DFT results

| crystal | space group | case | theory | remark | energy of substitution [eV] |
|---|---|---|---|---|---|
| 2H-WSe2 | P6_3/mmc | Cl-for-Se substitution, 1 out of 16 | PET-OMat-S (machine-learned potential) | doubtful: it includes the strain energy of another functional's geometry | 0.75 |
| Au2InGa2 | P6_3/mmc | Al-for-In substitution, 1 out of 6 | MACE-MPA-0 (machine-learned potential) | - | -0.05 |
| MoS2 | - | As substituting for S in a sheet, 1 in 24 | r2SCAN meta-GGA | - | 2.20 |
| FeCo3 | P-6m2 | Pt-for-Fe substitution, 1 out of 9 | MACE-MPA-0 (machine-learned potential) | - | -0.51 |
| CdHg3Se2Te2 | Cmm2 | Bi-for-Te substitution, 1 out of 8 | r2SCAN meta-GGA | doubtful: it includes the strain energy of another functional's geometry | 1.44 |
| InGa4As5 | Cm | C-for-As substitution (site 2 of 5), 1 out of 15 | optB88-vdW | doubtful: it includes the strain energy of another functional's geometry | 2.17 |
| trigonal Te | P3121 | I substituting for Te, 1 in 27 | r2SCAN+D3(BJ) | doubtful: it includes the strain energy of another functional's geometry | 0.17 |
| Ti7PtSi8 | Pm | Ga-for-Si substitution (site 1 of 8), 1 out of 16 | PET-OMAD-S (machine-learned potential) | - | 0.35 |